Simulation summary

NpS2Cl2 (C2/m), 237Np Mössbauer spectrum
functional: r2SCAN+rVV10
Np IS vs. NpAl2: 6 mm/s

NiAu2F8 (P21/c)
functional: HSE
computed VBM–CBM gap: 3.86 eV

Tb2Re3Si5 (P4/mnc)
functional: r²SCAN
number of electrons in occupied 5d states per Tb atom: 2.3
centre of gravity of the occupied Tb 5d states with respect to the Fermi energy: -3.04 eV
number of electrons in occupied 5d states per Re atom: 6.3
centre of gravity of the occupied Re 5d states with respect to the Fermi energy: -2.82 eV
number of electrons in occupied 3p states per Si atom: 2.7
centre of gravity of the occupied Si 3p states with respect to the Fermi energy: -4.09 eV

C15H15BrN2O3 (P-1)
functional: r²SCAN
r2SCAN band gap without spin-orbit coupling: 3.05 eV

AgAuO2 (Pmna)
functional: r²SCAN
enthalpy of formation: -0.21 eV/atom

LaTb3Cr4O12 (Pm)
functional: r2SCAN+U
average Bader volume per La atom: 16.7 Å^3
average Bader volume per Tb atom: 13.3 Å^3
average Bader volume per Cr atom: 7.4 Å^3
average Bader volume per O atom: 11.5 Å^3

Ac3Ni2GaO9 (P-3m1)
functional: r2SCAN+U
cell volume per atom: 12.0 Å³ per atom

LaBeH5 (Imm2)
functional: r²SCAN
absorption cross section per particle volume (C_abs/V) for a small sphere immersed in water, 400 to 700 nm: 4.3 μm²/μm³
absorption cross section per particle volume (C_abs/V) for a small sphere immersed in water, 700 to 1350 nm: 1.3 μm²/μm³

YAgSnS3 (Pnma)
functional: r2SCAN+SOC
band gap E_g including spin-orbit coupling (r2SCAN): 1.38 eV

La3Sb2O (Pnma)
functional: r2SCAN+rVV10
average Bader volume per La atom: 24.1 Å^3
average Bader volume per Sb atom: 45.3 Å^3
average Bader volume per O atom: 14.4 Å^3

C16H12Br2N4Zn (P-1)
functional: r2SCAN+rVV10
enthalpy of formation: -0.06 eV/atom

Y3Sc2Sb3 (P63/mcm)
functional: r2SCAN+rVV10
enthalpy of formation: -1.09 eV/atom

Ag5PtCl12 (P-1)
functional: HSE
computed minimum direct band gap: 1.19 eV
computed band-gap energy (incl. SOC): 1.14 eV

Rb3AuH4 (Pmmn)
functional: r²SCAN
11 component of the elastic stiffness tensor in Voigt notation: 31.5 GPa
12 component of the elastic stiffness tensor in Voigt notation: 11.8 GPa
13 component of the elastic stiffness tensor in Voigt notation: 8.6 GPa
22 component of the elastic stiffness tensor in Voigt notation: 36.6 GPa
23 component of the elastic stiffness tensor in Voigt notation: 11.9 GPa
33 component of the elastic stiffness tensor in Voigt notation: 30.6 GPa

C6H14ClNO6 (P21)
functional: r2SCAN+rVV10
K/μ: 2.00
speed of sound (longitudinal): 3.90 km s⁻¹
transverse wave speed c_T: 2.14 km s⁻¹
v_m: 2.38 km s⁻¹
Debye temperature: 345 K
κ_min: 1.1 W/mK

LaMn2AmO6 (Pmc21)
functional: r2SCAN+U
computed VBM–CBM gap: 0.12 eV